formula & space group & case & method & remark & result \\
\hline
Ba$_3$Al$_2$GeSi & #44 & - & DFT (PBEsol) & - & volume 30 Å³/atom \\
PdPtGe & I-4m2 & - & PET-MAD-S 1.6 (machine-learned potential) & - & elastic constant C44 51.74 GPa; Poisson's ratio (Hill average) 0.389; longitudinal speed of sound in a polycrystal 4.144 km/s; transverse speed of sound in a polycrystal 1.768 km/s; elastic Debye temperature 234.4 K \\
Ir$_2$Co(101) surface & #139 & 10.3 Å film & r2SCAN meta-GGA & - & work function 4.8 eV \\
Mg$_4$VO$_5$(001) surface & #87 & 8.5 Å film & r2SCAN meta-GGA & not the ground state & net moment 0.3 μB/atom \\
L12 PtAu$_3$ & - & - & r2SCAN meta-GGA & - & bulk modulus 180 GPa \\
Sr6Te3S2Se & C2 & - & HSE12s & - & calculated band gap 2.6 eV \\
C$_4$N$_2$H$_{12}$Br & #14 & - & DFT (PBEsol) & - & energy of formation -0.3 eV/atom \\
MgZn$_3$STe$_3$ & #38 & - & r2SCAN meta-GGA & - & calculated widest gap near the Fermi level 0.960 eV; calculated gap between filled and empty levels 0.960 eV \\
MoAgCl$_6$ & #148 & Ta substitutional on Mo, 1 in 4 & BEEF-vdW & doubtful: it includes the strain energy of another functional's geometry & substitution energy -3.2 eV \\
BaCaIrGa & #160 & - & DFT (PBEsol) & - & volume 31 Å³/atom \\
In$_2$AlSb$_3$ & #1 & Mg substitutional on Al, 1 in 6 & HSE12s & - & density of states within about 0.4 eV of the Fermi level 0.340 states/eV per atom \\
Hf5FeSb2 & C2/c & - & PBEsol+DMFT & - & largest lasting moment of a d shell in the paramagnet 0.361 μB; largest instantaneous moment of a d shell 1.794 μB \\
Fe3Pt & R-3m & (0001) surface, 4.3 Å film & MEAM (force field) & - & surface energy 2.8 J/m2 \\
hexagonal TiB$_2$ & - & S substitutional on B, 1 in 16 & MACE-MPA-0 (machine-learned potential) & - & substitution energy 3.2 eV \\
TiCoNi2Al4 & P4/mmm & Hf substituting for Ti, 1 in 4 & r2SCAN meta-GGA & - & density of states within about 0.4 eV of the Fermi level 0.522 states/eV per atom \\
Nb$_2$SnTe$_6$ & #12 & - & HSE06 hybrid DFT & - & calculated band gap 0.0 eV \\